First-principles data

According to r²SCAN, a N_P center in cubic InAl3P4 (P-43m) (ordered alloy) has a Bader charge of the N atom (defect charge 0) of -2.24 e.
At the r2SCAN+rVV10 level, a neutral N atom on C's site in H-covered diamond(111) (0.88 nm² supercell) (remark: a carrier lies partly on the slab's underside; charges from the smooth valence density) shows a Bader charge of the N atom (in the top atomic layer, without that site's H) of -1.00 e.